Calculated properties

A surface Co atom (bonded to 7 Si, and to Al of the adsorbate; 0.6 Å below the adsorbate-free surface's top heavy atom) beside intact adsorbed AlCl3 on clean CoSi₂(111) with the surface stacking sequence Si/Co/Si (adsorbate coverage of 0.91 per nm²) was studied in r2SCAN ΔSCF on r2SCAN+rVV10 geometries (remark: its lab check passed, but had no case like this; its calibration, in a metal, may not carry over), where its binding energy Eb of the cobalt 2p3/2 level with respect to the Fermi energy after calibration to one experimental line equals 778.74 eV.

A surface Co atom (bonded to 9 Co, and to 2 C of the adsorbate; 0.1 Å above the adsorbate-free surface's top heavy atom; one of 2 alike) beside reacted PhSH (split into C6H5S (on Co) and H (on Co)) on bare Co(0001) (coverage 1.19 per nm²) was studied in PBEsol ΔSCF on r2SCAN+rVV10 geometries (remark: its lab check passed, but had no case like this; its calibration, in a metal, may not carry over; other products may be lower; about the mean of a spin-split line), where its binding energy Eb of the cobalt 2p3/2 level with respect to the Fermi energy after calibration to one experimental line equals 778.23 eV.